crystal, symmetry, system, theory, remark, result
oxygen vacancy with 2 incorporated hydrogen atoms near the interface of amorphous HfO₂ on amorphous In₂O₃, -, 1.3 Å into the amorphous In2O3 from interface 1, HSE06, one site in one model, net spin moment (charge state +2) 0.00 μB
Mo, Im-3m, "interstitial O paired with F sitting off-centre in the Mo vacancy, 108-site supercell", r2SCAN, "not checked against measurements; may include binding to the vacancy beside F; the interaction reaches far, so further shells and periodic images may matter; only an order of magnitude, with no vibrational entropy", "log10 of the equilibrium pairing constant (the pairs' concentration over the product of the lone atoms', all per host atom, in dilute solution at 100 °C) 35.4; log10 of the equilibrium pairing constant (the pairs' concentration over the product of the lone atoms', all per host atom, in dilute solution at 400 °C) 19.4"